First-principles data

| Crystal | System | Theory | Remark | Result |
|---|---|---|---|---|
| amorphous In-Ga-Zn-O (In:Ga:Zn = 2:1:2) | O atom (bonded to 3 In and 1 Zn; 2.73 Å from the defect) at an O vacancy holding one H (charge +1; as H on metal; the missing O was bonded to 1 In, 1 Ga and 1 Zn; nearest metals Ga at 1.8 Å, Zn at 1.9 Å, In at 2.2 Å, In at 3.5 Å and Ga at 3.5 Å) | DFT (r2SCAN) | not checked against measurements; a learned potential made the glass; without the cell's charged background, about 0.2 eV higher per unit of positive charge; with the core hole its sign may differ | O 1s BE shift (initial state only) vs. mean O BE of the defect-free film 0.30 eV; initial-state ΔBE(O 1s) vs. the same atom without the defect 0.25 eV |
| a-In-Zn-O (cation ratio In:Zn = 1:5) | O atom (bonded to 4 Zn; 3.97 Å from the defect) at an O vacancy (charge 0; the missing O was bonded to 4 Zn; nearest metals Zn at 1.7 Å, Zn at 1.9 Å, Zn at 2.1 Å, Zn at 2.8 Å and Zn at 2.9 Å) | DFT (r2SCAN) | not checked against measurements; a learned potential made the glass; it may ionize in a larger cell; with the core hole its sign may differ | O 1s BE shift (initial state only) vs. mean O BE of the defect-free film -0.32 eV; initial-state ΔBE(O 1s) vs. the same atom without the defect 0.03 eV |
| amorphous In-Ga-Zn oxide (In:Ga:Zn = 1:4:1) | O atom (bonded to 2 Ga and 1 Zn; 3.95 Å from the defect) at interstitial H (charge -1; as a hydroxyl; nearest metals Ga at 2.4 Å, Ga at 2.4 Å, Ga at 2.5 Å, In at 2.7 Å and In at 2.9 Å) | DFT (r2SCAN) | not checked against measurements; a learned potential made the glass; metals trap two of the electrons, and in HSE06 such forms are almost never as stable as charge +1; includes a lasting rearrangement of the glass; without the cell's charged background, about 0.2 eV higher per unit of positive charge; with the core hole its sign may differ | O 1s BE shift (initial state only) vs. mean O BE of the defect-free film -0.20 eV; initial-state ΔBE(O 1s) vs. the same atom without the defect -0.10 eV |
| amorphous In-Ga-Zn-O (In:Ga:Zn = 2:1:1) | O atom (bonded to 4 In; 2.75 Å from the defect) at an O vacancy holding one H (charge +1; as H on metal; the missing O was bonded to 3 In and 1 Ga; nearest metals In at 2.0 Å, Ga at 2.0 Å, In at 2.7 Å, In at 3.3 Å and Ga at 3.6 Å) | DFT (r2SCAN) | not checked against measurements; a learned potential made the glass; without the cell's charged background, about 0.2 eV higher per unit of positive charge; with the core hole its sign may differ | O 1s BE shift (initial state only) vs. mean O BE of the defect-free film 0.71 eV; initial-state ΔBE(O 1s) vs. the same atom without the defect 0.30 eV |
| amorphous In2O3 | O atom (neighbours In at 2.07 Å (which has 5 O), In at 2.14 Å (5 O), In at 2.18 Å (5 O), In at 2.33 Å (6 O)), defect-free, quenched sample 4 | DFT (r2SCAN) | not checked against measurements; a learned potential made the glass | O 1s BE shift (initial state only) vs. mean O BE of the defect-free film 0.24 eV |
| a-InGaZnO<sub>4</sub> | O atom (bonded to 1 In, 1 Ga and 1 Zn; 2.98 Å from the defect) at an O vacancy (charge 0; the missing O was bonded to 2 In, 1 Ga and 1 Zn; nearest metals Ga at 1.4 Å, In at 2.0 Å, Zn at 2.5 Å, In at 2.7 Å and Zn at 3.2 Å) | DFT (r2SCAN) | not checked against measurements; a learned potential made the glass; with the core hole its sign may differ | O 1s BE shift (initial state only) vs. mean O BE of the defect-free film -0.19 eV; initial-state ΔBE(O 1s) vs. the same atom without the defect -0.04 eV |
| a-Ga-Zn-O (cation ratio Ga:Zn = 1:5) | O atom (bonded to 1 Ga and 3 Zn; 3.02 Å from the defect) at interstitial H (charge -1; as H on metal; nearest metals Zn at 1.6 Å, Zn at 1.7 Å, Zn at 3.2 Å, Zn at 3.2 Å and Zn at 3.2 Å) | DFT (r2SCAN) | not checked against measurements; a learned potential made the glass; usually not the lowest form at this charge; without the cell's charged background, about 0.2 eV higher per unit of positive charge; with the core hole its sign may differ | O 1s BE shift (initial state only) vs. mean O BE of the defect-free film 0.37 eV; initial-state ΔBE(O 1s) vs. the same atom without the defect -0.08 eV |
| amorphous In-Ga-Zn-O (In:Ga:Zn = 4:2:3) | O atom (bonded to 3 In and 1 Zn; to 3 In without the defect; 2.54 Å from the defect) at an O vacancy holding one H (charge +1; as H on metal; the missing O was bonded to 1 In, 1 Ga and 1 Zn; nearest metals Ga at 2.0 Å, Zn at 2.0 Å, In at 2.2 Å, In at 3.2 Å and In at 3.3 Å) | DFT (r2SCAN) | not checked against measurements; a learned potential made the glass; includes a lasting rearrangement of the glass; without the cell's charged background, about 0.2 eV higher per unit of positive charge; with the core hole its sign may differ | O 1s BE shift (initial state only) vs. mean O BE of the defect-free film 0.71 eV; initial-state ΔBE(O 1s) vs. the same atom without the defect 0.90 eV |
| amorphous In-Ga-Zn-O (In:Ga:Zn = 1:2:1) | O atom (bonded to 2 In and 1 Ga; 2.89 Å from the defect) at an O vacancy (charge 0; the missing O was bonded to 1 In, 1 Ga and 1 Zn; nearest metals Ga at 1.6 Å, Zn at 1.8 Å, In at 2.0 Å, Zn at 3.4 Å and Ga at 3.5 Å) | DFT (r2SCAN) | not checked against measurements; a learned potential made the glass; with the core hole its sign may differ | O 1s BE shift (initial state only) vs. mean O BE of the defect-free film -0.08 eV; initial-state ΔBE(O 1s) vs. the same atom without the defect 0.00 eV |
| a-Ga<sub>2</sub>O<sub>3</sub> | O atom (bonded to 3 Ga; 3.90 Å from the defect) at an O vacancy (charge +2; the missing O was bonded to 3 Ga; nearest metals Ga at 2.1 Å, Ga at 2.1 Å, Ga at 2.3 Å, Ga at 2.7 Å and Ga at 3.1 Å) | DFT (r2SCAN) | not checked against measurements; a learned potential made the glass; without the cell's charged background, about 0.2 eV higher per unit of positive charge; with the core hole its sign may differ | O 1s BE shift (initial state only) vs. mean O BE of the defect-free film 0.70 eV; initial-state ΔBE(O 1s) vs. the same atom without the defect 0.85 eV |
| a-In-Ga-O (cation ratio In:Ga = 3:1) | O atom (bonded to 4 In; 3.94 Å from the defect) at interstitial H (charge -1; as H on metal; nearest metals In at 1.8 Å, In at 1.9 Å, Ga at 2.8 Å, Ga at 3.2 Å and In at 3.5 Å) | DFT (r2SCAN) | not checked against measurements; a learned potential made the glass; usually not the lowest form at this charge; without the cell's charged background, about 0.2 eV higher per unit of positive charge; with the core hole its sign may differ | O 1s BE shift (initial state only) vs. mean O BE of the defect-free film -0.13 eV; initial-state ΔBE(O 1s) vs. the same atom without the defect -0.32 eV |
| amorphous In-Ga-Zn-O (In:Ga:Zn = 1:1:4) | O atom (bonded to 1 Ga and 3 Zn; 2.96 Å from the defect) at an O vacancy (charge 0; the missing O was bonded to 1 In, 1 Ga and 1 Zn; nearest metals In at 1.9 Å, Zn at 2.0 Å, Ga at 2.0 Å, Zn at 3.2 Å and Zn at 3.3 Å) | DFT (r2SCAN) | not checked against measurements; a learned potential made the glass; it may ionize in a larger cell; with the core hole its sign may differ | O 1s BE shift (initial state only) vs. mean O BE of the defect-free film 0.91 eV; initial-state ΔBE(O 1s) vs. the same atom without the defect 0.28 eV |
| amorphous In-Ga-Zn oxide (In:Ga:Zn = 3:1:2) | O atom (bonded to 2 In and 1 Ga; 3.49 Å from the defect) at interstitial H (charge -1; as H on metal; nearest metals Ga at 1.7 Å, In at 1.9 Å, Zn at 2.2 Å, Ga at 3.0 Å and In at 3.4 Å) | DFT (r2SCAN) | not checked against measurements; a learned potential made the glass; the structure isn't a minimum in HSE06; usually not the lowest form at this charge; without the cell's charged background, about 0.2 eV higher per unit of positive charge; with the core hole its sign may differ | O 1s BE shift (initial state only) vs. mean O BE of the defect-free film -0.05 eV; initial-state ΔBE(O 1s) vs. the same atom without the defect -0.10 eV |
| a-In-Zn-O (cation ratio In:Zn = 1:3) | O atom (neighbours Zn at 1.97 Å (which has 5 O), Zn at 2.00 Å (4 O), In at 2.13 Å (5 O), In at 2.16 Å (6 O); 2.56 Å from the defect) at interstitial H (charge -1; as H on metal; nearest metals In at 2.0 Å, In at 2.1 Å, Zn at 2.4 Å, Zn at 2.6 Å and Zn at 2.7 Å) | DFT (r2SCAN) | not checked against measurements; a learned potential made the glass; usually not the lowest form at this charge; without the cell's charged background, about 0.2 eV higher per unit of positive charge; with the core hole its sign may differ | O 1s BE shift (initial state only) vs. mean O BE of the defect-free film 0.00 eV; initial-state ΔBE(O 1s) vs. the same atom without the defect -0.37 eV |
| a-In-Zn-O (cation ratio In:Zn = 1:1) | O atom (neighbours Zn at 2.01 Å (which has 4 O), In at 2.12 Å (5 O), In at 2.24 Å (5 O)), quenched, defect-free, sample ID 1 | DFT (r2SCAN) | not checked against measurements; a learned potential made the glass | O 1s BE shift (initial state only) vs. mean O BE of the defect-free film 0.15 eV |
| a-In-Ga-O (cation ratio In:Ga = 1:1) | O atom (bonded to 1 In and 2 Ga; 3.28 Å from the defect) at an O vacancy holding one H (charge -1; as H on metal; the missing O was bonded to 1 In and 2 Ga; nearest metals In at 1.5 Å, Ga at 1.7 Å, Ga at 2.7 Å, Ga at 3.5 Å and In at 3.7 Å) | DFT (r2SCAN) | not checked against measurements; a learned potential made the glass; metals trap two of the electrons, and in HSE06 such forms are almost never as stable as charge +1; without the cell's charged background, about 0.2 eV higher per unit of positive charge; with the core hole its sign may differ | O 1s BE shift (initial state only) vs. mean O BE of the defect-free film -0.44 eV; initial-state ΔBE(O 1s) vs. the same atom without the defect 0.02 eV |
| a-In-Ga-O (cation ratio In:Ga = 1:2) | O atom (bonded to 1 In and 2 Ga; 2.84 Å from the defect) at an O vacancy holding two H (charge 0; as two H on metals; the missing O was bonded to 4 Ga; nearest metals Ga at 1.6 Å, Ga at 2.1 Å, Ga at 2.3 Å, Ga at 2.3 Å and Ga at 3.2 Å) | DFT (r2SCAN) | not checked against measurements; a learned potential made the glass; with the core hole its sign may differ | O 1s BE shift (initial state only) vs. mean O BE of the defect-free film -0.42 eV; initial-state ΔBE(O 1s) vs. the same atom without the defect -0.25 eV |
| amorphous In-Ga-Zn-O (In:Ga:Zn = 5:1:6) | O atom (bonded to 1 In, 1 Ga and 1 Zn; 3.16 Å from the defect) at an O vacancy (charge +2; the missing O was bonded to 2 In and 1 Ga; nearest metals In at 2.2 Å, Ga at 2.5 Å, Zn at 3.2 Å, Zn at 3.3 Å and In at 3.3 Å) | DFT (r2SCAN) | not checked against measurements; a learned potential made the glass; includes a lasting rearrangement of the glass; without the cell's charged background, about 0.2 eV higher per unit of positive charge; with the core hole its sign may differ | O 1s BE shift (initial state only) vs. mean O BE of the defect-free film 0.11 eV; initial-state ΔBE(O 1s) vs. the same atom without the defect -0.33 eV |
| amorphous In-Ga-Zn-O (In:Ga:Zn = 4:1:1) | O atom (bonded to 2 In and 2 Zn; 3.85 Å from the defect) at interstitial H (charge -1; as a hydroxyl; nearest metals Ga at 2.3 Å, In at 2.4 Å, In at 2.6 Å, Zn at 2.7 Å and In at 2.7 Å) | DFT (r2SCAN) | not checked against measurements; a learned potential made the glass; metals trap two of the electrons, and in HSE06 such forms are almost never as stable as charge +1; without the cell's charged background, about 0.2 eV higher per unit of positive charge; with the core hole its sign may differ | O 1s BE shift (initial state only) vs. mean O BE of the defect-free film -0.27 eV; initial-state ΔBE(O 1s) vs. the same atom without the defect -0.24 eV |
| amorphous In-Zn oxide (In:Zn = 2:1) | O atom (bonded to 4 In; to 3 In without the defect; 2.63 Å from the defect) at an O vacancy holding two H (charge 0; as two H on metals; the missing O was bonded to 4 In; nearest metals In at 2.1 Å, In at 2.2 Å, In at 2.7 Å, In at 3.0 Å and In at 3.5 Å) | DFT (r2SCAN) | not checked against measurements; a learned potential made the glass; the structure isn't a minimum in HSE06; with the core hole its sign may differ | O 1s BE shift (initial state only) vs. mean O BE of the defect-free film -0.06 eV; initial-state ΔBE(O 1s) vs. the same atom without the defect 0.13 eV |
| amorphous In-Ga-Zn oxide (In:Ga:Zn = 3:1:1) | O atom (bonded to 3 In and 1 Zn; 2.90 Å from the defect) at an O vacancy holding one H (charge -1; as H on metal; the missing O was bonded to 2 In and 2 Zn; nearest metals Ga at 1.6 Å, In at 1.6 Å, Zn at 2.1 Å, Ga at 3.2 Å and Zn at 3.4 Å) | DFT (r2SCAN) | not checked against measurements; a learned potential made the glass; it may ionize in a larger cell; metals trap two of the electrons, and in HSE06 such forms are almost never as stable as charge +1; without the cell's charged background, about 0.2 eV higher per unit of positive charge; with the core hole its sign may differ | O 1s BE shift (initial state only) vs. mean O BE of the defect-free film -0.39 eV; initial-state ΔBE(O 1s) vs. the same atom without the defect -0.20 eV |
| amorphous In-Ga-Zn oxide (In:Ga:Zn = 3:2:1) | O atom (bonded to 1 In, 1 Ga and 2 Zn; 2.88 Å from the defect) at interstitial H (charge +1; as a hydroxyl; nearest metals Zn at 2.4 Å, Ga at 2.5 Å, In at 2.6 Å, In at 2.9 Å and Ga at 3.0 Å) | DFT (r2SCAN) | not checked against measurements; a learned potential made the glass; without the cell's charged background, about 0.2 eV higher per unit of positive charge; with the core hole its sign may differ | O 1s BE shift (initial state only) vs. mean O BE of the defect-free film 0.37 eV; initial-state ΔBE(O 1s) vs. the same atom without the defect 0.45 eV |
| amorphous In-Ga-Zn oxide (In:Ga:Zn = 2:1:3) | O atom (bonded to 2 In and 1 Zn; to 3 In and 1 Zn without the defect; 3.82 Å from the defect) at interstitial H (charge +1; as a hydroxyl; nearest metals Zn at 2.5 Å, In at 2.7 Å, In at 2.7 Å, In at 2.7 Å and Zn at 2.9 Å) | DFT (r2SCAN) | not checked against measurements; a learned potential made the glass; includes a lasting rearrangement of the glass; without the cell's charged background, about 0.2 eV higher per unit of positive charge; with the core hole its sign may differ | O 1s BE shift (initial state only) vs. mean O BE of the defect-free film -0.42 eV; initial-state ΔBE(O 1s) vs. the same atom without the defect -0.25 eV |
| amorphous In-Ga-Zn-O (In:Ga:Zn = 1:1:2) | O atom (bonded to 2 Ga and 1 Zn; 3.75 Å from the defect) at an O vacancy holding one H (charge -1; as H on metal; the missing O was bonded to 2 Ga and 1 Zn; nearest metals Ga at 1.6 Å, Zn at 2.0 Å, In at 3.0 Å, Zn at 3.2 Å and Zn at 3.4 Å) | DFT (r2SCAN) | not checked against measurements; a learned potential made the glass; it may ionize in a larger cell; metals trap two of the electrons, and in HSE06 such forms are almost never as stable as charge +1; includes a lasting rearrangement of the glass; without the cell's charged background, about 0.2 eV higher per unit of positive charge; with the core hole its sign may differ | O 1s BE shift (initial state only) vs. mean O BE of the defect-free film -0.24 eV; initial-state ΔBE(O 1s) vs. the same atom without the defect -0.02 eV |